First-principles data

According to HSE, an O atom (bonded to 2 Ga at 1.88 to 1.94 Å and 1 Zn at 1.93 Å; 2.9 Å from the defect's centre; 3.5 Å into the amorphous InGaZnO4 from the interface) at an O vacancy with added 2 Cl (charge 0; 1.9 Å into the amorphous InGaZnO4 from the interface) in a stack of amorphous InGaZnO4 with an amorphous SiO2 overlayer (model #2) (remark: one small model of the interface; includes a wider rearrangement of the stack) has a ground-state IAO charge of O of -0.94 e. At the HSE level, an O atom (bonded to 3 Al at 1.77 to 1.87 Å; 2.4 Å from the defect's centre; 5.3 Å into the amorphous Al2O3 from the other interface) at an O vacancy (charge 0; 5.2 Å into the amorphous Al2O3 from the interface) in a stack of a-Al2O3 on a-InGa3Zn2O8 (remark: one small model of the interface) shows a ground-state IAO charge of O of -0.88 e. At the HSE level, an O atom (bonded to 3 Al at 1.72 to 1.82 Å; 2.3 Å from the defect's centre; 2.6 Å into the amorphous Al2O3 from the interface) at an O vacancy (charge 0; 4.2 Å into the amorphous Al2O3 from the interface) in a stack of a-ZrO2 on a-Al2O3 (remark: one small model of the interface) shows a ground-state IAO charge of O of -0.91 e. According to HSE, an O atom (bonded to 4 Hf at 2.17 to 2.22 Å; 3.2 Å from the defect's centre; 2.6 Å into the monoclinic HfO2 from the interface) at an O vacancy (charge +1; spin moment 1 μB; 0.8 Å into the monoclinic HfO2 from the interface) in a stack of monoclinic HfO2(001) on amorphous SiO2 (remark: one small model of the interface) has a ground-state IAO charge of O of -0.80 e. According to HSE, an O atom (bonded to 3 Al at 1.79 to 1.92 Å; 2.7 Å from the defect's centre; 5.4 Å into the amorphous Al2O3 from the other interface) at an O vacancy with added F (charge +1; 5.1 Å into the amorphous Al2O3 from the interface) in a stack of a-Al2O3 on a-In3GaZn2O8 (remark: one small model of the interface) has a ground-state IAO charge of O of -0.88 e. At the HSE level, an O atom (bonded to 2 Si at 1.64 to 1.65 Å with an angle of 163°; 3.8 Å from the defect's centre; 2.4 Å into the amorphous SiO2 from the other interface) at interstitial H (charge +1; 5.4 Å into the amorphous SiO2 from the interface) in a stack of structural model 2 of SiO2 on (001)-oriented Si (remark: one small model of the interface) shows a ground-state IAO charge of O of -0.91 e. At the HSE level, an O atom (bonded to 2 Si at 1.59 to 1.72 Å with an angle of 133°; 2.3 Å from the defect's centre; 1.2 Å into the amorphous SiO2 from the interface) at interstitial H (charge -1; 0.1 Å into the Si0.75Ge0.25 from the interface) in a stack of SiO2/strained-Si0.75Ge0.25(110) (in-plane lattice constant of Si) (remark: one small model of the interface) shows a ground-state IAO charge of O of -0.95 e. According to HSE, an O atom (bonded to 1 Zr at 1.91 Å and 1 Hf at 1.95 Å with an angle of 154°; 2.2 Å from the defect's centre; 0.8 Å into the orthorhombic Hf0.5Zr0.5O2 from the interface) at an O vacancy (charge +2; 3.0 Å into the orthorhombic Hf0.5Zr0.5O2 from the interface) in a stack of (100)-oriented orthorhombic Hf0.5Zr0.5O2 on amorphous SiO2 (remark: one small model of the interface; the alloy is an ordered stand-in) has a ground-state IAO charge of O of -0.70 e.